| crystal | symmetry | system | measured | functional | remark | result |
|---|---|---|---|---|---|---|
| spinel MgNi$_{2}$O$_{4}$ | - | - | - | MACE-MPA-0 (machine-learned potential) | without LO-TO splitting | highest zone-center phonon 558 cm⁻¹ |
| Fe | Fm-3m | +4.5% biaxial strain in the (110) plane, other dimensions held | unstrained Fe (Im-3m): band gap = 0 eV (a metal, no gap) | DFT (PBE) | - | calculated band gap 0.00 eV |
| PbCNi$_{3}$ | No. 221 | cell parameters taken from MgCNi$_{3}$ | - | DFT (PBE) | - | largest spin moment on one atom 0.000 μB; Poisson's ratio (Hill average) 0.384; longitudinal speed of sound in a polycrystal 5.437 km/s; transverse speed of sound in a polycrystal 2.357 km/s; elastic Debye temperature 355.0 K |
| Ru$_{3}$CoAl$_{6}$ | No. 156 | uniaxial [1$\bar{1}$00] strain of -0.5% | - | DFT (PBE) | - | density of states within about 0.2 eV of the Fermi level 0.504 states/eV per atom |
| Mo$_{3}$Ru$_{3}$Al$_{5}$ | No. 8 | -1.2% (001) biaxial strain | - | DFT (PBEsol) | - | lattice constant a 8.693 Å; lattice constant b 3.818 Å; lattice constant c 9.873 Å; density 7.644 g/cm³; mean distance to the nearest neighbour 2.589 Å; shortest distance from Ru to its first shell of neighbours 2.486 Å |
| SnSiSe4 | I-4 | - | - | r2SCAN meta-GGA | - | density 4.339 g/cm³; mean distance to the nearest neighbour 2.325 Å; lattice constant a 6.033 Å; lattice constant c 9.730 Å; mean distance from the Si site to its 4 nearest neighbours 2.277 Å |
| wurtzite GaAs | - | - | GaAs (F-43m): transverse speed of sound = 3.35 km/s (single crystal, 300 K, piezoelectrically active shear mode); GaAs (zincblende, F-43m): Debye temperature = 346 K (from elastic constants) | GFN1-xTB (tight binding) | - | transverse speed of sound in a polycrystal 2.449 km/s; elastic Debye temperature 281.1 K |
| Zn2Ga3AlO8 | R-3m | - | - | MACE-MPA-0 (machine-learned potential) | - | shear modulus (Hill average) 77.03 GPa; Young's modulus (Hill average) 200.7 GPa; elastic constant C11 293.1 GPa; elastic constant C12 121.1 GPa; elastic constant C13 98.88 GPa; elastic constant C33 303.7 GPa |
| Mg$_{5}$ZnO$_{6}$ | No. 157 | +2% (10$\bar{1}$0) biaxial strain | - | r2SCAN meta-GGA | - | calculated smallest direct gap 3.567 eV |
| LaBiAl2O6 | Imm2 | - | - | r²SCAN+rVV10 | - | electron effective mass 0.38 electron masses |
| HfSi$_{3}$C$_{2}$Ge$_{2}$ | No. 156 | - | - | DFT-LDA | - | density of states within about 0.2 eV of the Fermi level 0.331 states/eV per atom |
| SrCaHfBiO$_{6}$ | No. 216 | - | - | PET-OMat-S (machine-learned potential) | - | lowest optical phonon at the zone centre (negative if imaginary) -216.8 cm⁻¹ |
| Co$_{3}$Pd | No. 47 | - | - | r2SCAN meta-GGA | - | magnetic moment 1.50 μB per atom |
| WMoO$_{6}$ | - | freestanding sheet | - | DFT (PBE) | doubtful | electron affinity 7.49 eV |
| GeS2 | Ibam | - | - | PBEsol0 | - | calculated smallest direct gap 3.737 eV |
| NbSeTe | - | freestanding sheet, biaxial strain ε$_{∥}$ = +2% | - | DFT (PBE) | - | calculated band gap 0.00 eV |